SrCaF4 (P4/nmm), 4/4 SL; rev-vdW-DF2; theoretical band gap: 6.7 eV